First-principles data

r²SCAN+rVV10 run on one Br atom on free-standing graphene with a four-atom hole (one C and its three neighbours) (remark: bonds of the sheet break open) finished: ΔZPE of the barrier for passing through the sheet, from the landing site = 0.02 eV
r2SCAN meta-GGA run on cubic Y2O3 (space group Ia-3), Ge–Ca defect pair (Ge_Y–Ca_Y), lowest-energy configuration for each charge state (remark: not checked against measurements) finished: P_min (q = 0), lowest principal value of the elastic dipole tensor Pij (P > 0 for expansion) = -9.7 eV, intermediate eigenvalue of the elastic dipole tensor in charge state 0 (positive for lattice expansion) = -7.8 eV, largest principal value of the elastic dipole tensor in charge state 0 (positive for lattice expansion) = -4.3 eV
r²SCAN-D4/SMD//B3LYP-D4 with no outer waters run on aqueous conversion of [V(C2H4O2)(OH)(H2O)4]²⁺ (octahedral, triplet, ligand bound by 1 carboxyl O, protonated at carboxyl O) to [V(C2H3O2)(H2O)6]²⁺ (capped trigonal prismatic, triplet, ligand bound by 1 carboxyl O), balanced by liquid water; ligand, in any protonation state: acetate (remark: not checked against measurements) finished: change in standard Gibbs free energy at 25 °C = 36.4 kJ mol⁻¹
rev-vdW-DF2 run on OH-terminated α-cristobalite SiO2(101) with 4.9 single Si-OH groups per nm², band of the Si-O stretch of O bonded to Si and Zr (one mode per cell) at the reacting site after the step Zr-O-H* + Hf(NMe2)4 → Zr-O-Hf(NMe2)3* + HNMe2 (earlier: ZrCl4 binds at O-H and loses Cl as HCl, then H2O replaces the grafted group's Cl with OH, releasing HCl (three times)), 1.6 nm² supercell (remark: not checked against measurements; the product may have lower forms) finished: IR intensity per cell with the field normal to the surface = 290 km/mol
r²SCAN+rVV10 run on hydroxylated m-HfO2(-111) with 2.3 terminal and 2.3 bridging OH groups per nm², reaction O-H* + Fe(iPr-amd)2 → O-Fe(iPr-amd)* + HiPr-amd (first ligand exchange; iPr-amd = N,N'-diisopropylacetamidinato), surface cell area 1.31 nm² (remark: this method missed its lab check on barriers) finished: energetic span δE, max(Ej − Ei) with state j after state i, desorption included = 1.30 eV
r²SCAN with HSE06 band edges run on WO3 (space group P21/c), interstitial Ru (remark: a lower state may be missing; less sure for a partly filled d or f shell; a charge may not be stable; the host's gap is unsure) finished: ε(3+/4+) − Ev = 2.17 eV, Ec − ε(3+/4+) = 0.93 eV, ε(2+/3+) − Ev = 2.38 eV, Ec − ε(2+/3+) = 0.72 eV
r²SCAN ΔSCF run on 4H-SiC (space group P63mc), H–Sc defect pair (H_i–Sc_Si), 4H polytype, charge -2, on the Si site with 4 C at 1.88 to 1.89 Å, atom: C with 3 Si at 1.80 to 1.83 Å and 1 Sc at 2.13 Å, 2.1 Å from the defect (remark: such values missed their lab check) finished: ΔEB(C 1s) relative to the same site in the perfect lattice = -1.95 eV, C 1s core-level binding energy shift relative to the average over C sites in the perfect crystal = -1.97 eV, initial-state C 1s binding-energy shift with respect to the corresponding site in the pristine crystal = -1.87 eV, final-state relaxation contribution to the C 1s BE shift from the perfect-lattice value at the same site = -0.08 eV
RPBE run on P at the coincidence interface of Ir(111) with N-terminated wurtzite AlN(000-1), one solute atom per 0.77 nm², matched at 4:3 surface cells, rotated by 30°, AlN strained by 1% and 1% (remark: the same calculation in r2SCAN missed its lab check; an idealized interface, with no sites tried inside the AlN; the fracture surfaces are metastable; includes a transfer of charge that parted faces wouldn't have) finished: Rice-Wang change in work of separation per solute atom, solute on the AlN fracture surface (negative if embrittling) = -1.77 eV
HSE06 on r²SCAN geometries run on amorphous indium gallium oxide with an atomic In:Ga ratio of 2:1, In atom (bonded to 6 O; 2.75 Å from the defect) at interstitial H (charge +1; as a hydroxyl; nearest metals In at 2.3 Å, In at 2.6 Å, In at 2.7 Å, In at 2.7 Å and Ga at 3.0 Å) (remark: such values missed their lab check, which had only other elements; a learned potential made the glass) finished: C_Q(¹¹⁵In) = 197 MHz
HSE06-D3(BJ)//r²SCAN+rVV10 run on periodic bulk crystal of CuCl (space group F-43m), etch reaction CuCl(s) + HI(g) → CuI(g) + HCl(g) (remark: only r2SCAN+rVV10 has a lab check's verdict) finished: total reaction energy per atom removed = 2.08 eV
HSE06 on r²SCAN geometries run on C (space group Fd-3m), C interstitial at the Lomer dislocation, Burgers vector 1/2⟨110⟩, line along ⟨110⟩, glide plane (001), core structure: 5/7 ring, one defect per 10.1 Å of line (remark: not checked against measurements; the crystal between the cell's cores is strongly sheared) finished: charge transition level ε(0/-1) in the bulk, relative to the VBM = 4.22 eV
HSE06 on r²SCAN geometries run on amorphous indium zinc oxide with an atomic In:Zn ratio of 1:2, O atom (bonded to 3 In and 1 Zn; 3.22 Å from the defect) at an O vacancy with two H 4.3 Å away (charge 0; as two H on metals; the missing O was bonded to 4 In; the metals nearest to the vacant site are In at 2.2 Å, In at 2.7 Å, In at 2.7 Å, In at 2.9 Å and Zn at 3.0 Å) (remark: such values missed their lab check; a learned potential made the glass; includes a lasting rearrangement of the glass) finished: electric quadrupole coupling constant C_Q of the O-17 nucleus = 2.21 MHz
HSE06 hybrid DFT run on sinoite (Si2N2O), vacancy–C defect pair (V_O–C_N), lowest-energy configuration for each charge state (remark: not checked against measurements) finished: Ω_rel for q = -1 with EF at the valence-band maximum = -1.3 Å3, ΔV_rel (q = -1, EF = EC) = -10.6 Å3, formation energy shift per percent of tensile biaxial (001) strain, q = -1, at EF = EV = 123 meV/%, formation energy change per unit tensile strain under [100] uniaxial stress, q = -1, EF at the valence band maximum = 128 meV/%
DD-r²SCAN run on anatase TiO2, substitutional Cr impurity at the Ti site (Cr_Ti), total spin moment of 2 μB in the +2 charge state and 1 μB in the +1 charge state (remark: the same atoms are lower as another defect; the spin is unsure; the host also self-traps holes; such values missed their lab check) finished: vertical optical transition energy for hole ionization at q = +2 = 2.29 eV
BEEF-vdW + harmonic transition-state theory on rescaled rev-vdW-DF2 geometries and vibrations run on B diffusion toward the bulk at the Ru(10-10) surface, boron at 1.4 atoms per nm², moving from its lowest energy minimum at depths up to 2.15 Å to its lowest at depths of 2.15 to 4.3 Å (remark: not checked against measurements; a host atom moved far off its site) finished: base-10 logarithm of the rate constant in s⁻¹ at 200 °C = -13.1, base-10 logarithm of the rate constant in s⁻¹ at 300 °C = -8.6, base-10 logarithm of the rate constant in s⁻¹ at 400 °C = -5.4
G0W0@ωB97X-D3(BJ)//ωB97X-D3(BJ) run on gaseous RuS, name: ruthenium monosulfide (remark: not checked against measurements) finished: ionisation energy of occupied level 1, counted from the highest, degenerate levels grouped = 8.1 eV, ionisation energy of occupied level 2, counted from the highest, degenerate levels grouped = 8.1 eV, ionisation energy of occupied level 3, counted from the highest, degenerate levels grouped = 8.3 eV, ionisation energy of occupied level 4, counted from the highest, degenerate levels grouped = 9.3 eV, ionisation energy of occupied level 5, counted from the highest, degenerate levels grouped = 9.7 eV, ionisation energy of occupied level 6, counted from the highest, degenerate levels grouped = 10.3 eV
r²SCAN on HSE06 geometries run on α-Al2O3, O–La defect pair (O_i–La_Al), charge +1, spin 1/2, about C1 symmetry, nucleus: La with 11 O at 2.12 to 3.04 Å, part of the defect, 2.56 Å from the atom with the most spin (remark: the isotropic part lacks core polarization) finished: A_iso(¹³⁹La) = -19.9 MHz, ¹³⁹La dipolar hyperfine term A_dip (A∥ = A_iso + 2A_dip) = -1.66 MHz
HSE06 on r²SCAN geometries run on glassy In2O3, H atom (of a hydroxyl; nearest O at 1.015 and 1.61 Å; its O has In at 2.14 Å (which has 5 O), In at 2.27 Å (6 O), In at 2.42 Å (6 O)) at interstitial H (charge +1; as a hydroxyl; nearest metals In at 2.5 Å, In at 2.6 Å, In at 2.7 Å, In at 2.8 Å and In at 2.9 Å) (remark: such values missed their lab check, which had only other elements; a learned potential made the glass) finished: ²H quadrupole coupling C_Q (eQV_zz/h) = 0.160 MHz, EFG asymmetry parameter η = 0.07
r2SCAN meta-GGA run on interstitial C atom at the TiN(111)/C54-TiSi2(001) coincidence interface with N termination on the TiN side, solute coverage of one atom per 1.38 nm², surface unit cells matched 7:19, relative rotation 4.2°, -3.1% and -3.6% strain on TiN, a < b < c setting (remark: this method missed its lab check; an idealized interface, with no sites tried inside the TiN; may depend strongly on the coverage; the host has moments that may be an artifact; the conductor would break within itself first; the fracture surfaces are metastable) finished: Rice-Wang change in work of separation per solute atom, solute on the TiSi2 fracture surface (negative if embrittling) = -0.56 eV, change in Griffith work of interfacial separation due to the solute, per unit area, solute on the TiSi2 free surface after cleavage = -0.07 J/m^2
r²SCAN-D4//rev-vdW-DF2 run on gaseous AgC17H34O2P in the saturated vapor over solid Ag2(thd)2(PEt3)2, molecular crystal, space group P-1, 2 formula units per primitive cell (remark: the same calculation in rev-vdW-DF2 missed its lab check on differences between like compounds; melting and decomposition are ignored; this method overstates metal-organics' vapor pressures, on average over tenfold; a very soft mode may overstate the entropy and pressure) finished: equilibrium mole fraction at the temperature corresponding to a vapor pressure of 1 mmHg = 1
PBEsol on HSE06 geometries run on β-Ga2O3 (space group C2/m), substitutional Os impurity at the Ga site (Os_Ga), charge +2, spin 3/2, on the Ga site with 6 O at a mean 2.00 Å, about Cs symmetry, nucleus: Ga with 6 O at 1.90 to 2.19 Å, 3.17 Å from the atom with the most spin, mean of 2 alike (remark: the isotropic part lacks core polarization) finished: ⁶⁹Ga isotropic hyperfine coupling = 32.7 MHz, axial hyperfine coupling constant b of ⁶⁹Ga (with A∥ = a + 2b) = 1.40 MHz
harmonic transition-state theory on optB88-vdW//rev-vdW-DF2 run on SiH3CH3* → CH3* + SiH3* on Si-terminated Mo3Si(110) with 8.9 preadsorbed Si atoms/nm², 1.35 nm² surface supercell (remark: the same calculation in rev-vdW-DF2 missed its lab check on clean surfaces' barriers; the surface itself rearranges) finished: log₁₀ of the forward rate constant kf (s⁻¹) at 200 °C = -5.4, log₁₀ of the forward rate constant kf (s⁻¹) at 300 °C = -2.8, log₁₀ of the forward rate constant kf (s⁻¹) at 400 °C = -0.9, log10(k_rev/s⁻¹) at 300 °C, per site at unit coverages = -9.4, common logarithm of the reaction probability per molecule striking the surface from the gas at 300 °C = -13.6
LAK on r²SCAN geometries run on a-InGaZnO4 at a low density of 4.75 g/cm³, Ga atom (neighbours O at 1.81, 1.86, 1.87 and 1.89 Å; nearest metal Zn at 2.94 Å; 4.55 Å from the defect) at an O vacancy holding one H (charge 0; as H on metal; the missing O was bonded to 2 In and 1 Zn; nearest metals In at 2.1 Å, Zn at 2.5 Å, In at 2.5 Å, Zn at 2.6 Å and Zn at 3.7 Å) (remark: a learned potential made the glass; this form is never the stable one in HSE06) finished: local s spin magnetization inside the PAW sphere = 0.004 electrons, np↑ − np↓ within the atomic PAW sphere = 0.005 electrons, d-orbital spin population in the atom's PAW sphere = 0.001 electrons
r²SCAN+rVV10 run on 3R-MoS2 (space group R3m), substitutional Pd impurity at the Mo site (Pd_Mo) finished: shortest Pd–S separation, defect charge -1 = 2.32 Å, Pd displacement from the ideal lattice site, charge state -1 = 0.60 Å